Simulation summary

Task: estimate the ωB97M-V//r²SCAN+rVV10 result for the reaction ZrI* + 3 F* → ZrF3I(g) at the added Zr atom (originally bonded to 6 F) on β-ZrF4(100) with one extra ZrF4 unit (periodic surface cell, 1.54 nm² in area) (remark: not checked against measurements).
Answer: ΔE_des of the etch product 2.00 eV

Task: estimate the r²SCAN+rVV10 result for the reaction FeCl2* + F* → Fe vacancy + FeFCl2(g) at a top Fe atom (originally bonded to 5 F) on FeF3(01-12) at its fivefold site (periodic surface cell, 1.33 nm² in area) (remark: not checked against measurements; a state may be metastable).
Answer: ΔE_des of the etch product 4.21 eV

Task: estimate the r²SCAN+rVV10 result for the reaction Zr(CH3CN)2* + 4 F* → Zr vacancy + ZrF4(CH3CN)2(g) at a top Zr atom (originally bonded to 6 F; already out on the surface, 6.4 Å from its lattice site) on ZrO2(-111) (monoclinic, fluorinated surface, 18.0 F/nm²) (on a reconstructed surface, cell area 1.33 nm²) (remark: not checked against measurements; a state may be metastable; includes a rearrangement of the surface; the surface has many rebuilt forms, and lower ones may exist; the surface is metastable, as it has a lower form).
Answer: ΔE_des of the etch product 4.19 eV

Q: What does ωB97M-V//r²SCAN+rVV10 give for the reaction Cd(CO)2* + 2 F* → Cd vacancy + CdF2(CO)2(g) at a top Cd atom (originally bonded to 7 F) on (111) CdF2 surface (periodic surface cell, 1.50 nm² in area) (remark: not checked against measurements; a state may be metastable)?
A: The ΔE_des of the etch product is 2.62 eV.

Q: What does r²SCAN+rVV10 give for the reaction Zr(C2H5)3* + F* → Zr vacancy + ZrF(C2H5)3(g) at a top Zr atom (originally bonded to 6 F) on β-ZrF4 (-111) facet (periodic surface cell, 1.80 nm² in area) (remark: not checked against measurements)?
A: The ΔE_des of the etch product is 1.65 eV.

Q: What does HSE06-D3(BJ)//r²SCAN+rVV10 give for the reaction Al(acnac)2* + F* → Al vacancy + AlF(acnac)2(g) (acnac = 4-iminopent-2-en-2-olate) at a top Al atom (originally bonded to 5 F) on surface site with coordination number 5 on α-AlF3(01-12) (periodic surface cell, 1.92 nm² in area) (remark: not checked against measurements; a state may be metastable)?
A: The ΔE_des of the etch product is 4.81 eV.

Task: estimate the RPBE//r²SCAN+rVV10 result for the reaction Al(CF3COO)* + 2 F* → Al vacancy + AlF2(CF3COO)(g) at a top Al atom (originally bonded to 3 F and 3 O) on fluorinated α-Al2O3(0001), with 10.2 F per nm² (in a rebuilt form of the surface, 1.37 nm² cell) (remark: not checked against measurements; the surface has many rebuilt forms, and lower ones may exist).
Answer: ΔE_des of the etch product 3.23 eV

Task: estimate the rev-vdW-DF2//r²SCAN+rVV10 result for the reaction In(NH2)2* + F* → In vacancy + InF(NH2)2(g) at a top In atom (originally bonded to 3 O and 3 F) on fluorinated bixbyite In2O3(111) with 3.4 F/nm² (periodic surface cell, 1.78 nm² in area) (remark: not checked against measurements).
Answer: ΔE_des of the etch product 5.07 eV

Q: What does ωB97M-V//r²SCAN+rVV10 give for the reaction Ga(CF3COO)* + 2 F* → Ga vacancy + GaF2(CF3COO)(g) at a top Ga atom (originally bonded to 5 F) on GaF3(01-12) at its fivefold site (2.01 nm² cell) (remark: not checked against measurements)?
A: The ΔE_des of the etch product is 5.31 eV.

Q: What does r²SCAN+rVV10 give for the reaction Ti(tfac)4* + 4 H* (on O) → Ti vacancy holding 4 H + Ti(tfac)4(g) (tfac = trifluoroacetylacetonate) at a top Ti atom (originally bonded to 5 O) on adsorbate-free rutile-type TiO2(110) (periodic surface cell, 1.15 nm² in area) (remark: not checked against measurements; crowded by its periodic images; sensitive to the slab's thickness)?
A: The ΔE_des of the etch product is 3.05 eV.

Q: What does HSE06-D3(BJ)//r²SCAN+rVV10 give for the reaction Y(CH3)2* + F* → YF(CH3)2(g) at the added Y atom (originally bonded to 6 F) on YF3(010) with one added YF3 unit (periodic surface cell, 1.66 nm² in area) (remark: not checked against measurements)?
A: The ΔE_des of the etch product is 3.04 eV.

Task: estimate the rev-vdW-DF2//r²SCAN+rVV10 result for the reaction Sc(OH)3* → Sc vacancy + Sc(OH)3(g) at a top Sc atom (originally bonded to 5 F) on ScF3(100) at its fivefold site (periodic surface cell, 1.62 nm² in area) (remark: not checked against measurements; includes a rearrangement of the surface; the vacancy's form may be peculiar to r2SCAN+rVV10).
Answer: ΔE_des of the etch product 5.35 eV

Task: estimate the RPBE//r²SCAN+rVV10 result for the reaction Mg(dmae)* + Cl* → Mg vacancy + MgCl(dmae)(g) (dmae = 2-dimethylaminoethoxide) at a top Mg atom (originally bonded to 5 Cl) on (10-14) MgCl2 surface (periodic surface cell, 1.56 nm² in area) (remark: not checked against measurements).
Answer: ΔE_des of the etch product 2.15 eV

Task: estimate the r²SCAN+rVV10 result for the reaction Sr(CF3COO)2* → Sr vacancy + Sr(CF3COO)2(g) at a top Sr atom (originally bonded to 7 F) on (111) SrF2 surface (periodic surface cell, 1.29 nm² in area) (remark: not checked against measurements).
Answer: ΔE_des of the etch product 6.01 eV

Q: What does r²SCAN+rVV10 give for the reaction Mg(Me2amd)2* → Mg vacancy + Mg(Me2amd)2(g) (Me2amd = N,N'-dimethylacetamidinate) at a top Mg atom (originally bonded to 5 F) on (110) MgF2 surface (periodic surface cell, 1.58 nm² in area) (remark: not checked against measurements; a state may be metastable; crowded by its periodic images)?
A: The ΔE_des of the etch product is 4.14 eV.

Task: estimate the RPBE//r²SCAN+rVV10 result for the reaction Hf(dmae)3* + Cl* → Hf vacancy + HfCl(dmae)3(g) (dmae = 2-dimethylaminoethoxide) at a top Hf atom (originally bonded to 4 O and 3 Cl) on Cl-covered monoclinic HfO2(-111), 9.2 Cl atoms/nm² (periodic surface cell, 1.31 nm² in area) (remark: not checked against measurements; includes the strain of a crowded layer; may include a rearrangement of the surface).
Answer: ΔE_des of the etch product -0.31 eV

Task: estimate the rev-vdW-DF2//r²SCAN+rVV10 result for the reaction Cu* + Br* → Cu vacancy + CuBr(g) at a top Cu atom (originally bonded to 3 Br) on (110) CuBr surface (periodic surface cell, 1.78 nm² in area) (remark: not checked against measurements; the whole slab distorted, so it may not be the real surface).
Answer: ΔE_des of the etch product 2.49 eV

Task: estimate the RPBE//r²SCAN+rVV10 result for the reaction MgCl2(NMe3)* + 2 H* (on O) → Mg vacancy holding 2 H + MgCl2(NMe3)(g) at a top Mg atom (originally bonded to 5 O) on clean MgO(100) (periodic surface cell, 1.41 nm² in area) (remark: not checked against measurements; a state may be metastable).
Answer: ΔE_des of the etch product 1.03 eV

Q: What does RPBE//r²SCAN+rVV10 give for the reaction Sn(OCH3)2* + 2 F* → Sn vacancy + SnF2(OCH3)2(g) at a top Sn atom (originally bonded to 5 O and 1 F) on rutile-structured SnO2(110) after surface fluorination to 9.3 F/nm² (periodic surface cell, 1.29 nm² in area) (remark: not checked against measurements; a state may be metastable; its electronic state is in doubt; sensitive to the slab's thickness)?
A: The ΔE_des of the etch product is 0.58 eV.

Q: What does HSE06-D3(BJ)//r²SCAN+rVV10 give for the reaction Sn(CH3CN)2* + 4 F* → Sn vacancy + SnF4(CH3CN)2(g) at a top Sn atom (originally bonded to 6 F) on (001) SnF4 surface (periodic surface cell, 1.65 nm² in area) (remark: not checked against measurements; a state may be metastable)?
A: The ΔE_des of the etch product is 4.15 eV.

Q: What does RPBE//r²SCAN+rVV10 give for the reaction Cu(SCH3)2* → Cu vacancy + Cu(SCH3)2(g) at a top Cu atom (originally bonded to 4 Cl) on (001) CuCl2 surface (periodic surface cell, 1.67 nm² in area) (remark: not checked against measurements; a lower magnetic state may exist; its electronic state is in doubt)?
A: The ΔE_des of the etch product is 1.30 eV.

Q: What does HSE06-D3(BJ)//r²SCAN+rVV10 give for the reaction Ni(PMe3)2* + 2 F* → Ni vacancy + NiF2(PMe3)2(g) at a top Ni atom (originally bonded to 5 F) on (110) NiF2 surface (periodic surface cell, 1.20 nm² in area) (remark: not checked against measurements)?
A: The ΔE_des of the etch product is 4.12 eV.

Task: estimate the RPBE//r²SCAN+rVV10 result for the reaction La(tfac)3* + 3 H* (on O) → La vacancy holding 3 H + La(tfac)3(g) (tfac = trifluoroacetylacetonate) at a top La atom (originally bonded to 6 O) on hexagonal La2O3(0001) with no adsorbed species (periodic surface cell, 1.20 nm² in area) (remark: not checked against measurements; crowded by its periodic images).
Answer: ΔE_des of the etch product -1.30 eV

Q: What does HSE06-D3(BJ)//r²SCAN+rVV10 give for the reaction GaCl3(DME)* + 3 H* (on O) → Ga vacancy holding 3 H + GaCl3(DME)(g) (DME = 1,2-dimethoxyethane) at a top Ga atom (originally bonded to 3 O) on bare beta-Ga2O3(010) (periodic surface cell, 1.37 nm² in area) (remark: not checked against measurements; a state may be metastable; the surface is metastable, as it has a lower form)?
A: The ΔE_des of the etch product is 3.72 eV.

Task: estimate the RPBE//r²SCAN+rVV10 result for the reaction La(CF3COO)* + 2 F* → La vacancy + LaF2(CF3COO)(g) at a top La atom (originally bonded to 9 F) on (0001) LaF3 surface (periodic surface cell, 1.33 nm² in area) (remark: not checked against measurements).
Answer: ΔE_des of the etch product 2.45 eV

Task: estimate the ωB97M-V//r²SCAN+rVV10 result for the reaction Zn(NMe3)* + 2 F* → Zn vacancy + ZnF2(NMe3)(g) at a top Zn atom (originally bonded to 5 F) on (110) ZnF2 surface (periodic surface cell, 1.65 nm² in area) (remark: not checked against measurements).
Answer: ΔE_des of the etch product 4.47 eV

Q: What does RPBE//r²SCAN+rVV10 give for the reaction Cu* + Cl* → Cu vacancy + CuCl(g) at a top Cu atom (originally bonded to 3 Cl) on (110) CuCl surface (periodic surface cell, 1.60 nm² in area) (remark: not checked against measurements; the whole slab distorted, so it may not be the real surface)?
A: The ΔE_des of the etch product is 1.60 eV.

Q: What does HSE06-D3(BJ)//r²SCAN+rVV10 give for the reaction Mn(Me2amd)* + Cl* → Mn vacancy + MnCl(Me2amd)(g) (Me2amd = N,N'-dimethylacetamidinate) at a top Mn atom (originally bonded to 5 Cl) on (10-14) MnCl2 surface (periodic surface cell, 1.58 nm² in area) (remark: not checked against measurements)?
A: The ΔE_des of the etch product is 2.89 eV.

Task: estimate the HSE06-D3(BJ)//r²SCAN+rVV10 result for the reaction Co(CO)2* + 2 Cl* → CoCl2(CO)2(g) at the added Co atom (originally bonded to 4 Cl) on CoCl2(10-14) with one added CoCl2 unit (1.49 nm² cell) (remark: not checked against measurements; another spin state is close in energy).
Answer: ΔE_des of the etch product 1.55 eV

Task: estimate the HSE06-D3(BJ)//r²SCAN+rVV10 result for the reaction La(tfac)* + 2 Cl* → La vacancy + LaCl2(tfac)(g) (tfac = trifluoroacetylacetonate) at a top La atom (originally bonded to 8 Cl) on LaCl3(10-10) (1.96 nm² cell) (remark: not checked against measurements).
Answer: ΔE_des of the etch product 4.70 eV

Q: What does HSE06-D3(BJ)//r²SCAN+rVV10 give for the reaction Hf(PMe3)* + 4 F* → Hf vacancy + HfF4(PMe3)(g) at a top Hf atom (originally bonded to 6 F) on amorphous form of HfOF2 (periodic surface cell, 1.39 nm² in area) (remark: not checked against measurements; one site of one small amorphous model)?
A: The ΔE_des of the etch product is 2.90 eV.